{"formula": "a-InGaZnO4 (cooling rate 3 K/ps)", "case": "Zn atom (bonded to 4 O; 3.83 Å from the defect) at interstitial H (charge +1; as a hydroxyl; nearest metals Zn at 2.4 Å, Zn at 2.5 Å, In at 2.6 Å, Ga at 2.9 Å and In at 3.0 Å)", "xc": "LAK on r2SCAN geometries", "remark": "such values missed their lab check; a learned potential made the glass; includes a lasting rearrangement of the glass", "quadrupole coupling C_Q of ⁶⁷Zn [MHz]": -25.2}